First-principles data

## dissociation of adsorbed SiHI₃ into adsorbed SiI₃ and H on the Ni/Si-terminated NiSi(111) surface
harmonic transition-state theory on rev-vdW-DF2 results
remark: this method missed its lab check on barriers; further bonds break past the saddle
log10 of the forward rate coefficient in s⁻¹ at 200 °C: 11.8
log10 of the forward rate coefficient in s⁻¹ at 300 °C: 11.9
log10 of the forward rate coefficient in s⁻¹ at 400 °C: 12.0
log10 of the backward rate constant in site⁻¹ s⁻¹ at 300 °C and unit coverages: -1.1
log10 of the reaction probability per incident gas molecule at 300 °C: 0.0

## reduced-density amorphous InGaZnO₄ (ρ = 4.75 g cm⁻³), O atom (bonded to 2 In and 1 Ga; 3.79 Å from the defect) at an O vacancy holding two H (charge +2; as one H on metal and a hydroxyl; the missing O was bonded to 1 In and 3 Zn; nearest metals Zn at 1.9 Å, In at 1.9 Å, Zn at 2.0 Å, Zn at 3.1 Å and Zn at 3.2 Å)
LAK on r2SCAN geometries results
remark: such values missed their lab check; a learned potential made the glass
¹⁷O quadrupolar coupling constant C_Q: 5.36 MHz